formula	symmetry	system	method	lowest optical phonon at the zone centre (negative if imaginary) [cm⁻¹]
CuAu-ordered Ga2SbAs	P-4m2	+0.8% biaxial strain in the (110) plane	MACE-MPA-0 (machine-learned potential)	64.50